Task: estimate the r²SCAN+U result for triclinic NiO6V2.
Answer: computed hydrostatic deformation potential of the lowest direct gap (dE/d ln V) 3.50 eV, d(log moment)/d(log volume) -0.09 and B 105 GPa

Task: estimate the r²SCAN+U result for CrO8W2Y [P2/c, #13].
Answer: computed hydrostatic deformation potential of the lowest direct gap (dE/d ln V) -3.86 eV, d(log moment)/d(log volume) 0.27 and B 174 GPa